W2VAlO8 (space group P2/c) by r2SCANh -> formation energy from the elements -2.55 eV per atom
In4CdAs4S (space group R3m) by r2SCAN -> rigidity modulus 26 GPa, tensile modulus 69 GPa
NpBaO4 (space group Pbcm) by r2SCAN -> elongation of the Wulff shape 1.1, Wulff shape flatness 1.01, Wulff area ratio A_{hkl}/A_total for the dominant form 40 %, mean surface energy of the equilibrium morphology 0.82 J/m², energy of formation for a particle 5 nanometres in size -3.179 eV per atom, equilibrium crystal shape (ECS) sphericity Ψ 0.91
GaFe2 (space group Pnma) by r2SCAN -> formation energy from the elements -0.10 eV per atom
Sc6BiSe4 (space group Cmcm) by r2SCAN -> cell volume per atom 21.7 Å³/atom
AsTeSe2 (space group P1) by HSE06 -> calculated energy gap 1.02 eV
K2Si4O9 (space group P-1) by DD-r2SCANH -> calculated energy gap 9.11 eV
Al5AgS8 (space group F-43m), substitutional P on the S site by the study of a defect (r2SCAN, against HSE06's band edges) -> defect formation energy (DFE) with E_F at the center of the band gap, under defect-favoring growth conditions 0.77 eV
Bi3Ca2Ba2(20-1) (space group C2/m) by r2SCAN+rVV10 -> γ_surf 0.59 J/m²
ZnNaAs(001) (space group P4/nmm) by RPBE -> energy of hydrogen adsorption with the revised Perdew–Burke–Ernzerhof (RPBE) functional 1.48 eV
lead niobate (space group C2/m) by r2SCAN -> mass density 6.07 g/cm3, decomposition energy (negative if stable) 21 meV atom⁻¹, crystal binding energy relative to isolated atoms 6.22 eV per atom [experimental value: PbNb2O6 (phase not stated): density 6.6 g/cm³ (298 K)]
IrLa2O6(10-2) (space group P2_1/c) by r2SCAN -> ionization potential 6.05 eV
Ti3Tc2Ga (space group P4/mmm), (001) surface by RPBE -> RPBE E_ad(OH) -1.56 eV, energy of chlorine adsorption with the revised Perdew–Burke–Ernzerhof (RPBE) functional -2.16 eV, difference in adsorption energy (Cl minus OH) calculated with the RPBE functional -0.598 eV
Ag2GeSeS2 (space group Cmc21) by r2SCAN+rVV10 -> mass density 5.17 g/cm3, decomposition energy (negative if stable) 19 meV atom⁻¹, crystal binding energy relative to isolated atoms 3.47 eV per atom
Eu3Ag2 (space group P4/mbm) by r2SCAN -> bulk modulus B_0 31 GPa
half-Heusler LuPtBi (space group F-43m) by r2SCAN -> formation energy from the elements -1.10 eV per atom